In2AlP2Sb (space group I-4m2) / PBE / softest optical mode frequency at q = 0 (negative if unstable): 42.05 cm-1